PtCo5 (P-62m); DFT (LDA); net magnetic moment: 1.39 μB per atom
Ag2 F6 U1 (#189); DFT-PBEsol; net magnetic moment: 0.22 μB per atom
Bi1 In2 Ir1 O8 (#65), -0.8% biaxial strain in the (001) plane; BEEF-vdW; net magnetic moment: 0.15 μB per atom
Co4 Cu3 (#139); r2SCAN+SOC; net magnetic moment: 1.03 μB per atom
Cd2 In3 Mn1 Zn1 (#12); vdW-DF; net magnetic moment: 0.50 μB per atom
Cs1 I6 Mn1 Sc1 (#149), -3% biaxial strain in the (0001) plane; B1WC; net magnetic moment: 0.56 μB per atom
F6 Mn1 Na2 (#162), spins ferromagnetic; PBEsol+SOC; net magnetic moment: 0.33 μB per atom
Fe2Pd6CuAg (Cm); DFT-r2SCAN; net magnetic moment: 0.77 μB per atom
Fe1 Ta4 Ti1 (#12); DFT-PBEsol; net magnetic moment: 0.01 μB per atom
Bi1 Fe1 Ga2 O6 (#146); r2SCANh (remark: not the ground state); net magnetic moment: 0.50 μB per atom
Co5 Ni3 (#65), +0.75% uniaxial strain along [100]; DFT-PBEsol; net magnetic moment: 1.25 μB per atom
B2 Fe1 W2 (#127); MS-B86bl; net magnetic moment: 0.37 μB per atom